DFT (r2SCAN) run on Ti2NbN3 (Immm), +2.25% biaxial strain in the (001) plane finished: longest Nb bond length in the first coordination shell = 2.203 Å, out-of-plane strain ε⊥ for the (001) orientation = -1.547 %
DFT (PBEsol) run on TaNb3N4 (Pmm2), -0.5% biaxial strain in the (001) plane finished: longest Nb bond length in the first coordination shell = 2.199 Å, out-of-plane strain ε⊥ for the (001) orientation = 0.327 %
DFT (PBE) run on orthorhombic ZrTaNbN3 (Imm2, No. 44), +1% strain applied along the [100] axis finished: longest Nb bond length in the first coordination shell = 2.322 Å, avg. transverse strain εT = -0.302 %
DFT (PBEsol) run on monoclinic Nb3TiO8 (P2/m, No. 10), -0.75% strain applied along the [001] axis finished: longest Nb bond length in the first coordination shell = 2.060 Å, avg. transverse strain εT = 0.303 %
DFT (PBE) run on monoclinic YNbPtZn (Pm, No. 6), (001)-plane biaxial strain: +0.5% finished: longest Nb bond length in the first coordination shell = 3.430 Å, out-of-plane strain ε⊥ for the (001) orientation = -0.556 %
r²SCAN+D3(BJ) run on monoclinic NbMoSe4 (Cm, No. 8), +0.75% strain applied along the [100] axis finished: longest Nb bond length in the first coordination shell = 2.593 Å, avg. transverse strain εT = -0.073 %
DFT (PBE) run on orthorhombic TaNb2C3 (Immm, No. 71) finished: longest Nb bond length in the first coordination shell = 2.251 Å
DFT (PBE) run on monoclinic Ti3NbB4 (Pm, No. 6), (010)-plane biaxial strain: -2.4% finished: longest Nb bond length in the first coordination shell = 2.491 Å, out-of-plane strain ε⊥ for the (010) orientation = 0.941 %
DFT-LDA run on orthorhombic NbMo (Cmmm, No. 65), (001)-plane biaxial strain: -2% finished: longest Nb bond length in the first coordination shell = 2.759 Å, out-of-plane strain ε⊥ for the (001) orientation = 2.084 %
DFT (PBEsol) run on orthorhombic Nb2TaGeO8 (Pmm2, No. 25), at 8 GPa finished: longest Nb bond length in the first coordination shell = 2.199 Å, volume strain εV = -5.559 %
DFT (PBEsol) run on orthorhombic Ta2Cr3NbC6 (Pmmm, No. 47), +1.5% strain applied along the [010] axis finished: longest Nb bond length in the first coordination shell = 2.177 Å, avg. transverse strain εT = -0.192 %
DFT (r2SCAN) run on monoclinic NbMoO4 (C2/m, No. 12), (010)-plane biaxial strain: -2.4% finished: longest Nb bond length in the first coordination shell = 2.087 Å, out-of-plane strain ε⊥ for the (010) orientation = 0.400 %
DFT (r2SCAN) run on orthorhombic Nb3WO8 (Cmmm, No. 65), (010)-plane biaxial strain: +2% finished: longest Nb bond length in the first coordination shell = 2.154 Å, out-of-plane strain ε⊥ for the (010) orientation = -0.798 %
DFT (PBEsol) run on monoclinic VNbO4 (P2_1, No. 4), +2% strain applied along the [100] axis finished: longest Nb bond length in the first coordination shell = 2.000 Å, avg. transverse strain εT = -0.731 %
DFT (PBE) run on orthorhombic ordered Ta0.375Nb0.625N (Imm2, No. 44), +1.2% strain applied along the [001] axis finished: longest Nb bond length in the first coordination shell = 2.247 Å, avg. transverse strain εT = -0.288 %
r²SCAN+D3(BJ) run on orthorhombic NbMo3S8 (Pmm2, No. 25) finished: longest Nb bond length in the first coordination shell = 2.449 Å